DFT-LDA gives La2AgZnSb4 (P-4m2) a D(E) averaged from about 0.2 eV below to about 0.2 eV above EF of 0.196 states/eV per atom. DFT (PBEsol) predicts that rhombohedral Ni3Se2 (R32) has a D(E) averaged from about 0.2 eV below to about 0.2 eV above EF of 0.407 states/eV per atom. DFT-LDA gives PbCuO2 (P4/nmm) (+1.6% (001) biaxial strain) a D(E) averaged from about 0.2 eV below to about 0.2 eV above EF of 0.274 states/eV per atom, a strain energy of 6.390 meV per atom and a mean in-plane stress (negative in compression) of 4.166 GPa. DFT (PBE) gives RuCoNiSi6 (P3m1) (at 4.5 GPa) a D(E) averaged from about 0.2 eV below to about 0.2 eV above EF of 0.349 states/eV per atom. GFN1-xTB (tight binding) gives Si2CGe (P-4m2) (-1% (001) biaxial strain) a D(E) averaged from about 0.2 eV below to about 0.2 eV above EF of 0.122 states/eV per atom, a strain energy of 2.252 meV per atom and a mean in-plane stress (negative in compression) of -2.094 GPa. SCAN predicts that rock-salt ZnTe (Fm-3m) has a D(E) averaged from about 0.2 eV below to about 0.2 eV above EF of 0.462 states/eV per atom and an avg. Fermi velocity vF of 6.529 10⁵ m/s. DFT (PBE) predicts that Mn3Co3Sn2 (P4mm) (remark: not the ground state) has a D(E) averaged from about 0.2 eV below to about 0.2 eV above EF of 1.080 states/eV per atom, a DOS spin polarization near EF of -30.18 % and a maximum local spin moment of 2.506 Bohr magnetons. DFT-LDA gives InGaNSb (P3m1) (at a pressure of 1.5 GPa) a D(E) averaged from about 0.2 eV below to about 0.2 eV above EF of 0.192 states/eV per atom and an avg. Fermi velocity vF of 4.091 10⁵ m/s. revTPSS predicts that copper antimony disulfide (R3m) has a D(E) averaged from about 0.2 eV below to about 0.2 eV above EF of 0.555 states/eV per atom and an avg. Fermi velocity vF of 4.646 10⁵ m/s. LAK predicts that Zr2AlC (P63/mmc) (on the lattice of Ti2AlC) has a D(E) averaged from about 0.2 eV below to about 0.2 eV above EF of 0.467 states/eV per atom. DFT (r2SCAN) predicts that PbSi4C3Ge2 (P3m1) has a D(E) averaged from about 0.2 eV below to about 0.2 eV above EF of 0.156 states/eV per atom. DFT (r2SCAN) predicts that NiCoAl2 (P4/mmm) has a D(E) averaged from about 0.2 eV below to about 0.2 eV above EF of 0.546 states/eV per atom and an avg. Fermi velocity vF of 3.646 10⁵ m/s. rev-vdW-DF2 predicts that TaWS4 (P-6m2) (-1% (0001) biaxial strain) has a D(E) averaged from about 0.2 eV below to about 0.2 eV above EF of 0.389 states/eV per atom, a strain energy of 3.377 meV per atom and a mean in-plane stress (negative in compression) of -2.920 GPa. r²SCAN+rVV10 gives Ru3Cu (Pmm2) (on the lattice of Ru3Pt) a D(E) averaged from about 0.2 eV below to about 0.2 eV above EF of 1.277 states/eV per atom and an avg. Fermi velocity vF of 2.730 10⁵ m/s. DFT (PBEsol) gives Ni2GeSi (P21/m) (+2.4% biaxial strain in the (001) plane, other dimensions held) a D(E) averaged from about 0.2 eV below to about 0.2 eV above EF of 0.277 states/eV per atom, a strain energy of 16.84 meV per atom and a mean in-plane stress (negative in compression) of 8.540 GPa. DFT (PBE) gives CrWCN (R3m) a D(E) averaged from about 0.2 eV below to about 0.2 eV above EF of 0.261 states/eV per atom, an avg. Fermi velocity vF of 3.984 10⁵ m/s and a maximum local spin moment of 1.307 Bohr magnetons.